Computed values

LaY₄In₅(001) surface (P4/mmm, No. 123), In termination above Y, In, Y, In and Y; r²SCAN; work function φ: 4.02 eV
Fe₂AuAl₃(101) surface (P4/mmm, No. 123), half a layer of Al termination above Fe; r²SCAN; work function φ: 4.24 eV